Simulation summary

formula & symmetry & case & functional & result \\
\hline
BaCa2V2O8 & R-3 & (01-12) surface, ending in O over Ca, O and V & DFT (r2SCAN) & surface relaxation Δz of the outer O atoms (relative to the slab center, outward positive) 0.19 Å \\
Heusler Zr2TiAl & - & (111) facet, a half-occupied layer of Al termination above Zr & DFT (r2SCAN) & surface relaxation Δz of the outer Al atoms (relative to the slab center, outward positive) -0.40 Å \\